Computed values

1. w-Zn$_{0.67}$Mg$_{0.33}$O with 8.33% S on the anion sublattice, stress-free, one quasi-random Zn32Mg16O44S4 cell, single domain: r2SCAN+rVV10 e33^clamped-ion -0.47 C/m², e33 (internal-strain contribution) 1.84 C/m², C33 (clamped-ion) 282 GPa